Ag2NbAsO6 [R32] by DFT-r2SCAN → E_form -1.13 eV per atom
Co4HfZrSi4 [P4/mmm] by DFT-PBEsol → E_form -0.87 eV per atom
AgCuNiSn [F-43m] by DFT-PBE (remark: doubtful: it includes the strain energy of another functional's geometry) → E_form 0.02 eV per atom
SnSTe [P3m1] by PBEsol+D3 (remark: doubtful: it includes the strain energy of another functional's geometry) → E_form -0.23 eV per atom
Si2N2O [Cmc2_1] by DFT-PBEsol → E_form -1.73 eV per atom; vs experimental value: formation enthalpy -887.5 kJ/mol, or -1.84 eV/atom (sinoite, 298.15 K)
Ga3AlO6 [R3] by PBE+D3 → E_form -2.16 eV per atom
Sc2GaAlN4 [P3m1] by DFT-PBE (remark: doubtful: it includes the strain energy of another functional's geometry) → E_form -1.40 eV per atom
Ga3Al2As3P2 [Cm] by PET-OMAD-S (machine-learned potential) → E_form -0.39 eV per atom
PtPdSe3Te [P2_1] by PET-OMat-S (machine-learned potential) (remark: doubtful: it includes the strain energy of another functional's geometry) → E_form -0.25 eV per atom
ZrTiSi2 [P2_1/m] by DFT-PBEsol → E_form -0.91 eV per atom
AgTe2Se [I4/mmm] by revPBE+D3(BJ) → E_form -0.02 eV per atom
LaRu2As2 [I4/mmm] by PET-OMAD-S (machine-learned potential) → E_form -0.76 eV per atom
GeBiSbTe4 [R3m] by DFT (LDA) (remark: doubtful: it includes the strain energy of another functional's geometry) → E_form -0.15 eV per atom
RhAuPb4 [I422] by PET-OMat-S (machine-learned potential) → E_form -0.05 eV per atom
MgCd2Ag3 [P-3m1] by DFT-PBEsol (remark: doubtful: it includes the strain energy of another functional's geometry) → E_form -0.13 eV per atom
CoAgSi2 [Pmc2_1] by DFT-PBEsol → E_form -0.20 eV per atom